{"formula": "low quartz (SiO2)", "case": "C–Li defect pair (C(O)–Li(i)), spin state with total moment 1 μB for defect charge +2 and 2 μB for defect charge +1, metastable form of the defect at charge +2", "xc": "HISS", "remark": "one charge is never the lowest (negative U); it has rearranged away from the named sites; the pair isn't bound at some charges; one vibration describes it poorly; such values missed their lab check", "Huang–Rhys factor on the q = +2 potential energy surface, starting from the q = +1 structure": 55, "ħω_eff, charge state q = +2, along the +2/+1 configuration coordinate [meV]": 27, "Huang–Rhys factor on the q = +1 potential energy surface, starting from the q = +2 structure": 29, "ħω_eff, charge state q = +1, along the +2/+1 configuration coordinate [meV]": 31, "emission bandwidth at 0 K for electron capture by a center of charge +2 [eV]": 0.54}